DFT results

Formula & Symmetry & Case & Theory & Remark & Result \\
\hline
SiMe3Cl adsorbed on bare diamond(100), with symmetric dimers (2×1) & - & coverage 0.99 per nm², intact & r2SCAN+rVV10 & this method missed its lab check; a lower magnetic state wasn't used; at best metastable, as a reacted form is lower in r2SCAN+rVV10 & ΔE_ads (negative means binding) -0.46 eV \\
lanthanum- and cerium-doped Pca2_1 Hf0.5Zr0.5O2 with the two dopants on 6.25% and 3.12% of the cation sites respectively and 1.56% of the O sites vacant for charge compensation & - & stress-free, one quasi-random Zr15Hf14La2CeO63 cell, uniform polarization reversal with the polar and spacer layers swapping roles & r2SCAN meta-GGA & the same calculation in r2SCAN+rVV10 missed its lab check; real films switch at far lower fields & E_c (intrinsic, max. path slope, forward) 9.6 MV/cm; intrinsic coercive field from the maximum slope of the switching path, backward 8.0 MV/cm \\
(201) surface of Pbca Hf0.5Zr0.5O2 & - & long axis a, with water at a chemical potential of -1.5 eV from a free molecule's energy at 0 K, lowest termination found & r2SCAN+rVV10 & this method missed its lab check & excess surface energy 1.64 J/m² \\
wz-ZnO with In and compensating vacancies on 8.33% and 4.17% of the cation lattice sites, respectively & - & stress-free, one quasi-random Zn42In4O48 cell & HSE06 hybrid DFT & not checked against measurements & static dielectric tensor component ε_11 = ε_22 at constant strain (3 ∥ c) 8.25; clamped static relative permittivity along the c axis 11.45 \\
reaction Ni(Me-amd)* → Ni* + Me-amd* on Al-terminated NiAl(100) & - & Me-amd: N,N'-dimethylacetamidinate & harmonic transition-state theory on rev-vdW-DF2 & this method missed its lab check on barriers; an earlier saddle may be higher & log10 of the forward rate constant in s⁻¹ at 200 °C 7.6; log10 of the forward rate constant in s⁻¹ at 300 °C 8.6; log10 of the forward rate constant in s⁻¹ at 400 °C 9.3; log10 of the reverse reaction rate per site in s⁻¹ at unit coverages and 300 °C 6.3 \\
MoAl5 & R-3c & rearranged defect that started as C on the Al site, begun on the 12c Al site & r2SCAN + defect scattering theory & not checked against measurements; a host atom left its site as it relaxed; another form has nearly the same energy & Δρ_0,avg/c in the dilute limit 53.2 μΩ cm per at.%; dρ_0,a/dc (c → 0) 58.3 μΩ cm per at.%; Δρ_0,c per at.% in the dilute limit 43.1 μΩ cm per at.% \\
vacant O site near the boundary between non-crystalline ZrO2 and non-crystalline SiO2 & - & 0.3 Å into the amorphous ZrO2 from interface 1 & r2SCAN meta-GGA & one site in one model; the glass itself may hold the carrier; the same calculation in HSE06 missed its lab check & ε(0/-1) − E_VBM, a-ZrO2 3.90 eV \\
subsurface interstitial N under the Si-terminated tetragonal WSi2(112) surface & - & the most weakly bound atom of an adsorbed layer of 4.8 N atoms/nm² (4 per cell), with the others left on the surface, most stable site up to 2.15 Å deep & RPBE on rescaled rev-vdW-DF2 geometries & the same calculation in rev-vdW-DF2 missed its lab check on pure metals & ΔE relative to on-surface N 1.81 eV \\